Computed values

Ba2CrSbO6 in Fm-3m | r2SCAN+U | B_0: 162 GPa
tetragonal Ca1 La2 Pd2 in P4/mbm | DFT (r2SCAN) | B_0: 55 GPa
orthorhombic O2 Pb1 Pt1 in Imma | DFT (r2SCAN) | B_0: 104 GPa
Pt6GaSb in P4/mmm | DFT (r2SCAN) | B_0: 224 GPa
orthorhombic Fe2 Pd6 Zn1 in Fmmm | DFT (r2SCAN) | B_0: 170 GPa
hexagonal F2 La2 O1 Se1 in P63/m | DFT (r2SCAN) | B_0: 81 GPa
rhombohedral Ca2 Hf7 O16 in R-3 | DFT (r2SCAN) | B_0: 195 GPa
monoclinic Al4 O15 Sr6 Y2 in C2 | DFT (r2SCAN) | B_0: 103 GPa